Simulation summary

amorphous InGaZnO4 of low density (5.53 g/cm³), O atom (bonded to 2 In, 1 Ga and 1 Zn; 2.50 Å from the defect) at an O vacancy holding two H (charge +2; as one H on metal and a hydroxyl; the missing O was bonded to 4 In; nearest metals In at 2.3 Å, In at 2.3 Å, In at 2.3 Å, In at 2.6 Å and Ga at 3.6 Å) by HSE06 on r2SCAN geometries (remark: such values missed their lab check; a learned potential made the glass) → ¹⁷O NMR quadrupolar coupling parameter C_Q 3.11 MHz